Computed values

HSE06 predicts that tetragonal GeRb2Te4Zn in I-42m has an E_f of -0.70 eV per atom.

the study of doping limits (r²SCAN+rVV10, against HSE06's band edges) gives Bi4Te3Se3 in Cm an E_CBM − E_pin for n-type doping of -0.27 eV and a p-type doping limit above the VBM of -0.12 eV.

G₀W₀@r²SCAN gives cubic ordered Cd0.75Zn0.25S in P-43m a theoretical E_g,dir − E_g (G0W0, no excitonic effects) of 0.00 eV.

PBEsol gives a (110) slab of orthorhombic B4Ta2V in Immm a surface energy γ of 3.27 J/m2.